CaRh3InGe (P-6m2) by N12 → calculated bandgap 0.00 eV